{"formula": "a parallel bilayer of MoSe2 on WSe2 in AbA BcB stacking", "case": "sites lettered from the bottom, anions in capitals, strained to a common lattice, in an applied vertical field D/ε0, positive upward, atoms held fixed, steps are vacuum above minus below, without the applied field's own drop", "xc": "rev-vdW-DF2", "remark": "not checked against measurements", "potential step at an applied field of 2 V/nm [mV]": 2176.5}
{"formula": "an antiparallel bilayer of PtSe2 in AbC AcB stacking", "case": "sites lettered from the bottom, anions in capitals, in an applied vertical field D/ε0, positive upward, atoms held fixed, steps are vacuum above minus below, without the applied field's own drop", "xc": "rev-vdW-DF2", "remark": "not checked against measurements", "potential step at an applied field of 2 V/nm [mV]": 2117.4}
{"formula": "3-layer stack of BN in Ab Ca Ab stacking", "case": "sites lettered from the bottom, anions in capitals, in an applied vertical field D/ε0, positive upward, atoms held fixed, steps are vacuum above minus below, without the applied field's own drop", "xc": "rev-vdW-DF2", "remark": "not checked against measurements", "potential step at an applied field of 2 V/nm [mV]": 1257.1}
{"formula": "AbA-BcB-AbA-BcB-stacked 4-layer WSe₂", "case": "sites lettered from the bottom, anions in capitals, in an applied vertical field D/ε0, positive upward, atoms held fixed, steps are vacuum above minus below, without the applied field's own drop", "xc": "DFT-LDA", "remark": "not checked against measurements", "potential step at an applied field of 2 V/nm [mV]": 4433.2}